| compound | space group | case | functional | remark | result | measured |
|---|---|---|---|---|---|---|
| CaVMnP<sub>2</sub> | No. 119 | - | HSE | doubtful | N(E) within ~0.2 eV of E<sub>F</sub> 0.242 states/eV per atom; spin polarization near E<sub>F</sub> -87.68 %; max. atomic spin moment m<sub>s</sub> 3.646 μ_B | - |
| V<sub>5</sub>Fe | No. 65 | - | r2SCAN+rVV10 | - | N(E) within ~0.2 eV of E<sub>F</sub> 0.965 states/eV per atom | - |
| Mo2Pd5Ir | Amm2 | +3.38% shear strain between [100] and [001] | r2SCAN+SOC | - | N(E) within ~0.2 eV of E<sub>F</sub> 0.726 states/eV per atom; E(ε) − E(0) 3.965 meV atom⁻¹; shear stress τ 2.553 GPa | - |
| Ti<sub>2</sub>TaCu<sub>3</sub> | No. 10 | cell parameters taken from Ti<sub>2</sub>TaAl<sub>3</sub> | DFT-LDA | - | N(E) within ~0.2 eV of E<sub>F</sub> 1.168 states/eV per atom | - |
| D0a TiCu<sub>3</sub> | - | - | OFR2 | - | N(E) within ~0.2 eV of E<sub>F</sub> 0.641 states/eV per atom | - |
| Ga<sub>3</sub>AlN<sub>2</sub>Sb<sub>2</sub> | No. 35 | cell parameters taken from Ga<sub>3</sub>AlN<sub>2</sub>As<sub>2</sub> | HSE | - | N(E) within ~0.2 eV of E<sub>F</sub> 0.241 states/eV per atom | - |
| SrHgSn | No. 186 | - | r²SCAN | - | N(E) within ~0.2 eV of E<sub>F</sub> 0.134 states/eV per atom | - |
| HfNi<sub>2</sub>Si<sub>2</sub> | No. 139 | - | MS0 | - | N(E) within ~0.2 eV of E<sub>F</sub> 0.483 states/eV per atom | - |
| Mg<sub>2</sub>YPd<sub>2</sub> | No. 139 | cell parameters taken from Mg<sub>2</sub>YNi<sub>2</sub> | HSE | - | N(E) within ~0.2 eV of E<sub>F</sub> 0.418 states/eV per atom | - |
| 4H-Au | No. 194 | initially P63/mmc | r²SCAN | - | N(E) within ~0.2 eV of E<sub>F</sub> 0.274 states/eV per atom; isotropically averaged Drude plasma energy 8.996 eV; in-plane Drude plasma frequency 9.067 eV; unscreened plasma frequency along c 8.854 eV; direction-averaged ρλ 8.580 10⁻¹⁶ Ω m²; in-plane ρλ product 8.378 10⁻¹⁶ Ω m² | Au (Fm-3m): plasma energy 9 eV, plasma energy 8.9 eV (Drude fit with constant interband permittivity) |
| YHfZr<sub>2</sub> | No. 123 | - | mBEEF | - | N(E) within ~0.2 eV of E<sub>F</sub> 1.585 states/eV per atom; Fermi-surface average of v<sub>F</sub> 3.365 10⁵ m/s | - |
| Sr2Al3Ge | Pmm2 | - | AM05 | - | N(E) within ~0.2 eV of E<sub>F</sub> 0.414 states/eV per atom | - |
| ordered La<sub>3</sub>As<sub>1.5</sub>P<sub>0.5</sub> | No. 8 | uniaxial [100] strain of +1.5%, laterally clamped | HISS | - | N(E) within ~0.2 eV of E<sub>F</sub> 0.435 states/eV per atom; E(ε) − E(0) 1.677 meV atom⁻¹; σ (uniaxial, tension positive) 1.034 GPa | - |
| Ca<sub>2</sub>Pd<sub>2</sub>Sn | No. 71 | - | r2SCAN-L | - | N(E) within ~0.2 eV of E<sub>F</sub> 0.486 states/eV per atom | - |
| AuSnSb | No. 216 | - | DFT-LDA | doubtful | N(E) within ~0.2 eV of E<sub>F</sub> 0.338 states/eV per atom | - |
| Ca2FeAgO6 | R-3 | on the lattice of Sr2FeAgO6 | MS-PBEl | - | N(E) within ~0.2 eV of E<sub>F</sub> 0.361 states/eV per atom; spin polarization near E<sub>F</sub> -2.15 %; max. atomic spin moment m<sub>s</sub> 2.608 μ_B | - |